Q: What does r²SCAN give for MgAlB₆ [Cmce, #64]?
A: The density is 2.49 g/cc, the ΔE vs. competing phases is 188 meV per atom and the E_coh per atom is 5.28 eV atom⁻¹.

Q: What does r²SCAN+rVV10 give for KNaNb₂Se₄ [P3̄m1, #164]?
A: The heat of formation is -1.2 eV atom⁻¹.

Task: estimate the r²SCAN result for Ca₃MgAl₆O₁₃ [R3m, #160].
Answer: B0 103 GPa

Task: estimate the r²SCAN+rVV10 result for K₁₂Pr₁₀Se₃S₂₀ [P2, #3].
Answer: heat of formation -2.0 eV atom⁻¹

Q: What does phonons at Γ and the response to a field (r²SCAN+rVV10) give for NaMgAs [P4/nmm] (temperature: 900, bands: hse06, carriers: holes, doping: 19)?
A: The static relative permittivity supplied to AMSET is 15.3 and the effective phonon energy for polar optical scattering is 24 meV.

Task: estimate the r²SCAN+rVV10 result for Na₃InAs₂ [Ibam, #72].
Answer: density 3.69 g/cc, ΔE vs. competing phases 48 meV per atom and E_coh per atom 2.58 eV atom⁻¹

Task: estimate the r²SCAN+rVV10 result for pyrite-type magnesium ditelluride [Pa3̄, #205] (temperature: 300).
Answer: lattice thermal conductivity along the most conductive direction at 300 K (BTE, r2SCAN) 4.40 W/mK, isotopically pure average lattice thermal conductivity at 300 K (r2SCAN, BTE) 4.90 W/mK, Γ_4ph/Γ_total of heat-carrying phonons at 300 K (r2SCAN, BTE) 21.4 %, κ-weighted median phonon MFP (r2SCAN, BTE, 300 K) 32.9 nm, a-axis lattice thermal conductivity at 300 K (r2SCAN, phonon BTE) 4.40 W/mK and lattice thermal conductivity along the b axis at 300 K (BTE, r2SCAN) 4.40 W/mK

Q: What does r²SCAN give for the (101̄) surface plane of calcium ferrate(IV) [Pnma, #62]?
A: The E_vac − EF is 5.6 eV.

Q: What does r²SCAN give for NaRhGeO4 [Pmmn]?
A: The magnetization M is 0.0 μ_B/atom.

Q: What does r²SCAN give for WRe₃ [P6₃/mmc, #194]?
A: The G-modulus is 100 GPa.

Task: estimate the r²SCAN+rVV10 result for the (01-12) surface of BiIn3Te2 [P-3m1].
Answer: E_vac − EF 4.3 eV

Task: estimate the r²SCAN result for aluminum oxyfluoride(112̄0) surface [P6̄m2, #187].
Answer: VBM depth below vacuum 8.8 eV

Q: What does HSE give for Cu₂SiTe₃ [P4₂/mnm, #136]?
A: The calculated smallest direct band-gap energy Eg,dir is 1.51 eV, the density is 5.38 g/cc and the ΔE vs. competing phases is 39 meV per atom.
Experiment gives Cu2SiTe3 (phase not stated) a density of 5.47 g/cm³.

Task: estimate the r²SCAN with the coupling to phonons result for CaNb₂CN₂ [P3̄m1, #164].
Answer: γ (r2SCAN, with SOC correction if any) 4.76 mJ/(mol K²)

Q: What does r²SCAN give for V₅Ge₃N [P6₃/mcm, #193]?
A: The magnetization M is 0.0 μ_B/atom.

Q: What does r²SCAN+rVV10 give for DyHS [P4/nmm, #129]?
A: The G-modulus is 63 GPa and the modulus of elasticity in tension is 157 GPa.

Task: estimate the r²SCAN+U result for K₃CuO₃ [P4₂/mnm, #136].
Answer: heat of formation -1.2 eV atom⁻¹

Q: What does r²SCAN+rVV10 give for BaSrMg₂Zn₂P₄ [P3̄m1, #164]?
A: The calculated energy gap is 1.3 eV.

Task: estimate the HSE result for α-PbO2-type germanium dioxide [Pbcn, #60].
Answer: calculated smallest direct band-gap energy Eg,dir 4.07 eV, density 6.37 g/cc and ΔE vs. competing phases 39 meV per atom
Measurements on GeO2 (phase not stated) find a density of 4.28 g/cm³. Measurements on GeO2 (rutile, P42/mnm) find a band gap of 4.6 eV.

Q: What does r²SCAN+U give for YTi₂O₅ [Pmn2₁, #31]?
A: The G-modulus is 51 GPa and the modulus of elasticity in tension is 131 GPa.

Task: estimate the GGA-PBEsol result for LiCa₂AlSi₂ [Ibam, #72].
Answer: magnetization M 0.0 μ_B/atom

Task: estimate the r²SCAN result for SrZn2Ga2N4 [P4/m].
Answer: density 6.11 g/cc, ΔE vs. competing phases 26 meV per atom and E_coh per atom 3.79 eV atom⁻¹

Q: What does r²SCAN give for Zn₂GaSbSe₂ [Imm2, #44]?
A: The G-modulus is 31 GPa and the modulus of elasticity in tension is 78 GPa.

Task: estimate the r²SCAN result for Tl₂HgS₄ [I4̄2m, #121].
Answer: heat of formation -0.2 eV atom⁻¹